{"formula": "Se₈VWZr₂", "case": "2D slab", "xc": "PBEsol", "remark": "not the ground state; doubtful", "maximum local spin moment [μ_B]": 1.167}
{"formula": "Cr₄FeMgO₈", "sg": "#44", "case": "-0.75% uniaxial strain along [100]", "xc": "PBE", "maximum local spin moment [μ_B]": 3.425, "E(ε) − E(0) [meV/atom]": 0.436, "tension-positive uniaxial stress [GPa]": -1.490}
{"formula": "FeLi₃O₆V₂", "sg": "#2", "xc": "r²SCAN", "maximum local spin moment [μ_B]": 4.050}
{"formula": "FeLa₂NaO₆", "sg": "#148", "case": "+2% biaxial strain in the (11-20) plane, other dimensions held", "xc": "LAK", "maximum local spin moment [μ_B]": 2.726}
{"formula": "Be₈Mn₄Pd", "sg": "#139", "xc": "PBE", "maximum local spin moment [μ_B]": 0.000}
{"formula": "FeNaO₂", "sg": "#12", "expt.": "FeNaO2 (β, Pna21): ordered moment 4.2 μB (for Fe, 290 K)", "xc": "PBEsol", "maximum local spin moment [μ_B]": 3.637}
{"formula": "IrMo₃O₈", "sg": "#148", "case": "-0.8% biaxial strain in the (0001) plane", "xc": "HSE06", "maximum local spin moment [μ_B]": 1.098}
{"formula": "calcite-type BO₃V", "xc": "PBE+U", "maximum local spin moment [μ_B]": 1.879}
{"formula": "CoFe", "sg": "#65", "expt.": "CoFe (ordered CsCl type, Pm-3m): ordered moment 3.05 μB (for Fe, approximate)", "xc": "PBEsol", "maximum local spin moment [μ_B]": 2.548, "energy relative to the CuPt-type phase [meV/atom]": -63.98}
{"formula": "O₈TaTiV₂", "sg": "#8", "case": "-2% biaxial strain in the (001) plane", "xc": "r2SCAN+D3(BJ)", "maximum local spin moment [μ_B]": 1.129}
{"formula": "Fe₂Nb₂O₉Zn₂", "sg": "#9", "xc": "PBE+U", "maximum local spin moment [μ_B]": 3.740}
{"formula": "Fe3AlSi", "sg": "Pm-3m", "xc": "r²SCAN", "maximum local spin moment [μ_B]": 2.167}